First-principles data

KNa2Tl (space group Fm-3m); DFT (r2SCAN); calculated band gap 0.00 eV
K2FeO3 (space group P21/c); DFT (r2SCAN); volume 15.2 Å³ per atom
chalcopyrite GaAlAs2 (space group I-42d); r2SCANh; net moment 0.00 μB per atom
Mg2FeMoO6 (space group R3); r2SCAN+U; energy of formation -2.29 eV per atom
K2CuCrF6 (space group Fm-3m); DFT (r2SCAN); calculated least direct gap 1.25 eV
Li2Lu3P4 (space group R-3m); r2SCAN+rVV10; energy of formation -1.37 eV per atom
MnV2O7 (space group C2); r2SCAN+U; calculated band gap 2.02 eV
YSc2B6 (space group P6/mmm); DFT (r2SCAN); volume 10.7 Å³ per atom